Calculated properties

[RPBE on r2SCAN geometries] tungsten (No. 229), Sc impurity (remark: the same calculation in r2SCAN missed its lab check on differences between solutes): equilibrium activation enthalpy of vacancy-assisted diffusion, with its most stable site as the zero of energy = 4.84 eV
[r²SCAN] Hf (P63/mmc), dissolved Mn (remark: this method missed its lab check on differences between solutes): equilibrium activation enthalpy of vacancy-assisted diffusion, with its most stable site as the zero of energy = 3.53 eV
[optB86b-vdW on r2SCAN geometries] elemental silver (No. 225), La impurity (remark: the same calculation in r2SCAN missed its lab check on differences between solutes): equilibrium activation enthalpy of vacancy-assisted diffusion, with its most stable site as the zero of energy = 1.18 eV
[PBEsol on r2SCAN geometries] copper (No. 225), La impurity (remark: the same calculation in r2SCAN missed its lab check on differences between solutes): equilibrium activation enthalpy of vacancy-assisted diffusion, with its most stable site as the zero of energy = 1.22 eV
[optB86b-vdW on r2SCAN geometries] titanium (No. 194), Sc impurity (remark: the same calculation in r2SCAN missed its lab check on differences between solutes; this route is in doubt): equilibrium activation enthalpy of vacancy-assisted diffusion, with its most stable site as the zero of energy = 2.60 eV
[RPBE on r2SCAN geometries] Au (Fm-3m), dissolved Al (remark: the same calculation in r2SCAN missed its lab check on differences between solutes): equilibrium activation enthalpy of vacancy-assisted diffusion, with its most stable site as the zero of energy = 0.58 eV
[RPBE on r2SCAN geometries] Ru (P63/mmc), dissolved Sb (remark: the same calculation in r2SCAN missed its lab check on differences between solutes): equilibrium activation enthalpy of vacancy-assisted diffusion, with its most stable site as the zero of energy = 4.32 eV